Simulation summary

Q: What does HSE06 give for Zr2TaFe [P4mm]?
A: The net moment is 0.39 μB/atom.

Task: estimate the HSE06 result for a (11-20) slab of InSb2Zn2 [P-3m1, No. 164] (6.5 Å film).
Answer: work function 4.73 eV